Compound	Space group	Theory	Average distance from the Pt site to its first coordination shell [angstrom]
ordered PtGe$_{0.5}$Si$_{0.5}$	Pm	PBE	2.704